At the r²SCAN level, Ca10Sn6F in #121 shows a product of resistivity and electron mean free path along the least favourable axis of 73.0 ×10⁻¹⁶ Ω m².

According to r²SCAN, Zn3Al2 in #166 has a product of resistivity and electron mean free path along the least favourable axis of 7.75 ×10⁻¹⁶ Ω m².

According to r²SCAN, NbV2Si6 in #21 has a product of resistivity and electron mean free path along the least favourable axis of 20.3 ×10⁻¹⁶ Ω m².

At the r²SCAN level, LaMg3Ir in #11 shows a product of resistivity and electron mean free path along the least favourable axis of 28.9 ×10⁻¹⁶ Ω m².

According to r²SCAN, Zr6Ge2Si in #189 has a product of resistivity and electron mean free path along the least favourable axis of 63.5 ×10⁻¹⁶ Ω m².

At the r²SCAN level, ScZr2NiCu2Al3 in Amm2 shows a product of resistivity and electron mean free path along the least favourable axis of 22.9 ×10⁻¹⁶ Ω m².

According to r²SCAN, Mg8PdCu2 in #71 has a product of resistivity and electron mean free path along the least favourable axis of 14.2 ×10⁻¹⁶ Ω m².

At the r²SCAN level, Sr3BO5 in #140 shows a product of resistivity and electron mean free path along the least favourable axis of 63.9 ×10⁻¹⁶ Ω m² and a current spin polarization of -100 %.

According to r²SCAN, ScCu4P2 in #166 has a product of resistivity and electron mean free path along the least favourable axis of 24.3 ×10⁻¹⁶ Ω m².

According to r²SCAN, Ni2SnSb in #187 has a product of resistivity and electron mean free path along the least favourable axis of 15.9 ×10⁻¹⁶ Ω m².

According to r2SCAN+rVV10, Ba2AuAs3 in Fmmm has a product of resistivity and electron mean free path along the least favourable axis of 84.6 ×10⁻¹⁶ Ω m².

At the r²SCAN level, Zr5MnRu4 in #123 shows a product of resistivity and electron mean free path along the least favourable axis of 21.1 ×10⁻¹⁶ Ω m² and a current spin polarization of 16 %.

According to r²SCAN, SmIr4B4 in #86 has a product of resistivity and electron mean free path along the least favourable axis of 52.4 ×10⁻¹⁶ Ω m².

At the r²SCAN level, La2Ni3IrSi4 in #99 shows a product of resistivity and electron mean free path along the least favourable axis of 42.7 ×10⁻¹⁶ Ω m².

According to r²SCAN, TiRhPtIn in #119 has a product of resistivity and electron mean free path along the least favourable axis of 62.4 ×10⁻¹⁶ Ω m².

According to r2SCAN+rVV10, NiV2S6 in #12 has a product of resistivity and electron mean free path along the least favourable axis of 673 ×10⁻¹⁶ Ω m².